Computed values

Calculations on an O atom (bonded to 1 Ga and 2 Zn; 2.67 Å from the defect) at an O vacancy (charge 0; the missing O was bonded to 2 Ga and 1 Zn; nearest metals Ga at 1.3 Å, Ga at 1.5 Å, Zn at 2.6 Å, Zn at 3.1 Å and Zn at 3.1 Å) in amorphous Ga-Zn oxide (Ga:Zn = 1:5) with HSE06 on r²SCAN geometries (remark: such values missed their lab check; a learned potential made the glass) yield a ¹⁷O NMR quadrupolar coupling parameter C_Q of 2.47 MHz.

Calculations on a C atom (in C4H12HfN2; bonded to 3 H and N; one of 4 alike) of the adsorbed product of the step Hf(NMe2)3* → Hf(NMe2)2* + NMe2* (earlier: Hf(NMe2)4 dissociates at its bond to NMe2) on bare monoclinic ZrO2(-111) (coverage 0.75 per nm²) with HSE06 ΔSCF on r²SCAN+rVV10 geometries (remark: its lab check passed, but had no case like this; the product may have lower forms) yield an EB(C 1s) (adsorbate-free surface E_vac = 0, calibrated to one experimental line) of 290.92 eV.

With hybrid DFT (HSE06), we obtain for the F_N-Zn_Ga complex in wurtzite gallium mononitride (most stable configuration of each charge state) (remark: not checked against measurements) a ΔE^f (q = +1, EF = Ev, hydrostatic, ΔV/V0 = -1.5%) of 122 meV, a ΔE^f (q = +1, EF = Ev, hydrostatic, ΔV/V0 = +1.5%) of -123 meV, a change in defect formation energy at -2% biaxial strain in the (001) plane for charge state +1, with the Fermi level at the VBM of 300 meV, a change in defect formation energy at +2% biaxial strain in the (001) plane for charge state +1, with the Fermi level at the VBM of -206 meV, a change in defect formation energy at -1% strain under uniaxial stress along [100] for charge state +1, most favorable orientation, Fermi level at the VBM of 89 meV and a change in defect formation energy at +1% strain under uniaxial stress along [100] for charge state +1, most favorable orientation, Fermi level at the VBM of -22 meV.

With r²SCAN+rVV10, we obtain for a 2-atom Rh nanocluster on β-Si3N4(10-10) whose surface holds 4.5 NH2 and 4.5 NH per nm² (unreacted adsorbed state) (remark: this method missed its lab check; may include a change of the surface itself; an atom lies within the surface) an E_upright/heaped − E_flat of 0.07 eV.

Calculations on the reaction BHF* → BH* + F* on Ir(100) with optB88-vdW//rev-vdW-DF2 (remark: the same calculation in rev-vdW-DF2 missed its lab check) yield an activation energy (Ea) relative to the adsorbed reactant state of 0.72 eV.

With r²SCAN on r²SCAN+rVV10 geometries, we obtain for chlorine-doped 2H-WS2 (P63/mmc) at a doping level of 7.7×10²⁰ atoms/cm³ (2.08% S-site substitution) (no SOC, bulk layered, periodic neutral dopants at the undoped r2SCAN+rVV10 lattice constants, 3m site) (remark: not checked against measurements; another form is close in energy, and other methods may prefer it) a Fermi energy referenced to the CBM (RBA, dopant-free host, same electron density) of 0.159 eV and an electronic density of states at EF from the undoped band structure, rigidly filled with the same number of conduction electrons of 8e+21 per eV per cm³.

With r²SCAN+rVV10, we obtain for anatase TiO2(001) fluorinated with 4.7 terminal F nm⁻², with 2.3 O nm⁻² each exchanged for 2 F (simulation cell with a 1.28 nm² cross-section parallel to the surface) (remark: a rebuilt layer, which a real surface needn't reach; from a provisional projection) an ICOHP(F-Ti), mean for added F bonded to 2 Ti of -3.27 eV and an ICOBI-derived mean bond order of F–Ti bonds formed by added F having 2 Ti in the first coordination shell of 0.39.

With RPBE, we obtain for Ru substituting for Si at the coincidence interface of tetragonal WSi2(110) with Ti-terminated TiN(111) (one solute atom per 0.71 nm², matched at 4:9 surface cells, rotated by 0.2°, TiN strained by 1.2% and 0.4%) (remark: the same calculation in r2SCAN missed its lab check; an idealized interface, with no sites tried inside the TiN; the conductor would break within itself first) a Rice-Wang embrittlement energy per solute atom, signed negative for embrittlers and positive for cohesion enhancers, solute ending up on the TiN fracture surface of 0.63 eV.